DFT (PBEsol) predicts that Cu replacing Al at the θ-CuAl₂(001)/WC-type TaN(0001) coincidence interface (Al-terminated CuAl₂, N-terminated TaN) (interface supercell with 3:15 surface cells, twist 15°, TaN strain components 0.1% and -3.7%, 1 antisite atom per 1.08 nm²) (remark: not checked against measurements; an idealized interface, with no sites tried inside the TaN) has an E_seg,min (from a substitutional site in bulk CuAl₂, negative if bound) of -0.64 eV.
r2SCAN meta-GGA predicts that Ru replacing Cu at the (211) twin in θ CuAl₂ (0.74 nm² per solute atom) (remark: not checked against measurements) has an E_seg,min (from a substitutional site in bulk CuAl₂, negative if bound) of -0.36 eV.